DFT results

Q: What does PBEsol give for a (001) film of LaPd4Sn6 (about 10 Å thick (on the ordered crystal's own axes), with Pb for the outermost Sn)?
A: The WF is 4.06 eV.

Q: What does r2SCAN give for a film, in (111) orientation, of H2Ta (roughly 10 Å in thickness, outermost H sites occupied by O)?
A: The WF is 4.87 eV.

Q: What does PBEsol give for the (1 1 0) tetragonal ordered Mg0.5Zn0.5Sc surface [#99] (6.6 Å thick film)?
A: The WF is 3.31 eV.

Task: estimate the HSE06 result for the (010) surface of Ca2Mg3Au2Ga [Cm] (4.4 Å film).
Answer: WF 3.15 eV

Task: estimate the optB88-vdW result for the (1 1 1) L12 CoPt3 surface (6.6 Å thick film).
Answer: WF 5.45 eV

Task: estimate the r2SCAN result for the (1 0 0) tetragonal ClMnO3Sr2 surface [#129] (9.6 Å thick film).
Answer: WF 3.41 eV

Task: estimate the r²SCAN+SOC result for the (0 1 0) orthorhombic CuGeTi surface [#62] (7.6 Å thick film).
Answer: WF 4.37 eV

Task: estimate the r²SCAN+SOC result for the (1 1 0) orthorhombic Ag4Cu surface [#47] (6.8 Å thick film).
Answer: WF 4.48 eV